Computed values

- NiAuPd3In (P-6m2): PET-OMat-S (machine-learned potential) shear modulus (Hill average) 29.54 GPa, Young's modulus (Hill average) 82.90 GPa, elastic constant C11 215.2 GPa, elastic constant C12 142.0 GPa, elastic constant C13 73.23 GPa, elastic constant C33 276.6 GPa
- Al2Ti2O7 (C2/c): SevenNet-l3i5 (machine-learned potential) (remark: doubtful: it relaxed to a cell whose proportions differ from the given one's by over 8%) shear modulus (Hill average) 31.77 GPa, Young's modulus (Hill average) 83.95 GPa, Poisson's ratio (Hill average) 0.321, longitudinal speed of sound in a polycrystal 6.224 km/s, transverse speed of sound in a polycrystal 3.195 km/s, elastic Debye temperature 456.8 K
- rock-salt PbTe (Fm-3m): GGA-PBEsol shear modulus (Hill average) 27.27 GPa, Young's modulus (Hill average) 68.04 GPa, energy relative to the NiAs type structure -41.05 meV/atom, Poisson's ratio (Hill average) 0.247, longitudinal speed of sound in a polycrystal 3.127 km/s, transverse speed of sound in a polycrystal 1.811 km/s [experimental value: shear modulus 21.1 GPa (300 K, ultrasonic pulse-echo), Young's modulus 54.1 GPa (rock salt, ultrasonic sound velocity), Poisson's ratio 0.26, longitudinal speed of sound 2807 m/s, transverse speed of sound 1.6 km/s (NaCl type)]
- MnCoNi2 (Pmmm): MACE-MPA-0 (machine-learned potential) shear modulus (Hill average) 94.19 GPa, Young's modulus (Hill average) 238.0 GPa, Poisson's ratio (Hill average) 0.263, longitudinal speed of sound in a polycrystal 5.912 km/s, transverse speed of sound in a polycrystal 3.351 km/s, elastic Debye temperature 492.3 K
- TiIrCoAl (F-43m): MACE-MPA-0 (machine-learned potential) shear modulus (Hill average) 69.08 GPa, Young's modulus (Hill average) 187.0 GPa, elastic constant C11 252.7 GPa, elastic constant C12 192.6 GPa, elastic constant C44 119.3 GPa, Poisson's ratio (Hill average) 0.353
- HfMnCoRh (F-43m): PET-OMat-S (machine-learned potential) shear modulus (Hill average) 65.22 GPa, Young's modulus (Hill average) 170.8 GPa, elastic constant C11 209.2 GPa, elastic constant C12 119.8 GPa, elastic constant C44 84.05 GPa, Poisson's ratio (Hill average) 0.310
- Cd3Zn3S2Se4 (Cm): MACE-MPA-0 (machine-learned potential) shear modulus (Hill average) 19.24 GPa, Young's modulus (Hill average) 51.23 GPa, Poisson's ratio (Hill average) 0.331, longitudinal speed of sound in a polycrystal 3.928 km/s, transverse speed of sound in a polycrystal 1.975 km/s, elastic Debye temperature 223.7 K
- La6HfNbBi10 (P-31m): PET-OMAD-S (machine-learned potential) shear modulus (Hill average) 23.11 GPa, Young's modulus (Hill average) 60.52 GPa, elastic constant C11 82.24 GPa, elastic constant C12 41.51 GPa, elastic constant C13 32.32 GPa, elastic constant C33 99.60 GPa
- Sc4PtCu2Ga (R-3m): PET-OMat-S (machine-learned potential) shear modulus (Hill average) 41.06 GPa, Young's modulus (Hill average) 107.9 GPa, elastic constant C11 161.3 GPa, elastic constant C12 72.78 GPa, elastic constant C13 56.99 GPa, elastic constant C33 173.8 GPa
- Cu2CdSnS2Se2 (Amm2): PET-MAD-S 1.6 (machine-learned potential) shear modulus (Hill average) 22.16 GPa, Young's modulus (Hill average) 59.46 GPa, highest zone-centre vibration of the computed cell 313.8 cm⁻¹, energy relative to the Fmm2 order -1.227 meV/atom, Poisson's ratio (Hill average) 0.342, longitudinal speed of sound in a polycrystal 4.180 km/s
- SrCaO2 (P-3m1): MACE-MPA-0 (machine-learned potential) shear modulus (Hill average) 47.76 GPa, Young's modulus (Hill average) 122.5 GPa, elastic constant C11 176.4 GPa, elastic constant C12 76.02 GPa, elastic constant C13 23.65 GPa, elastic constant C33 247.6 GPa
- CuCoS2 (P6_3/mmc): MACE-MPA-0 (machine-learned potential) shear modulus (Hill average) 33.84 GPa, Young's modulus (Hill average) 89.08 GPa, elastic constant C11 100.1 GPa, elastic constant C12 39.29 GPa, elastic constant C13 61.13 GPa, elastic constant C33 306.2 GPa
- C10H8BCl2N2 (P-1): PET-MAD-S 1.6+D3(BJ) (machine-learned potential) shear modulus (Hill average) 4.32 GPa, Young's modulus (Hill average) 11.27 GPa, Poisson's ratio (Hill average) 0.306
- MgZn5Te6 (P3m1): MACE-MPA-0 (machine-learned potential) shear modulus (Hill average) 18.96 GPa, Young's modulus (Hill average) 49.77 GPa, elastic constant C11 71.56 GPa, elastic constant C12 34.46 GPa, elastic constant C13 25.99 GPa, elastic constant C33 82.22 GPa
- In4GaAlP6 (Cm): PET-MAD-S 1.6 (machine-learned potential) shear modulus (Hill average) 36.41 GPa, Young's modulus (Hill average) 92.92 GPa, Poisson's ratio (Hill average) 0.276, Vickers hardness (empirical estimate) 5.498 GPa, longitudinal speed of sound in a polycrystal 5.226 km/s, transverse speed of sound in a polycrystal 2.906 km/s
- Co4PtCu (Pmm2): SevenNet-0 (machine-learned potential) shear modulus (Hill average) 51.52 GPa, Young's modulus (Hill average) 142.1 GPa, Poisson's ratio (Hill average) 0.379, longitudinal speed of sound in a polycrystal 4.778 km/s, transverse speed of sound in a polycrystal 2.111 km/s, elastic Debye temperature 311.3 K